Computed values

At the CCSD(T)//ωB97X-D3(BJ) level, the gas-phase ion-pair formation e⁻ + SiMe3Et → SiMe2Et⁺ + CH3⁻ + e⁻ (remark: not checked against measurements) shows a reaction threshold energy from thermochemistry at 0 K of 10.06 eV.

According to r2SCAN-D4//ωB97X-D3(BJ), the gas-phase dissociative ionization e⁻ + HCOOH → HOCO + H⁺ + 2 e⁻ (parent molecule: formic acid) has a reaction threshold energy from thermochemistry at 0 K of 17.67 eV.